Compound & Space group & System & Method & Remark & Result \\
\hline
Ga2Al2N3P & P3m1 & +0.8% uniaxial strain along [1-100] & PBEsol & - & mean transverse strain -0.211 % \\
MnCu2Al Heusler alloy & Fm-3m & - & r2SCAN & without LO-TO splitting & highest zone-center phonon frequency 284 cm-1 \\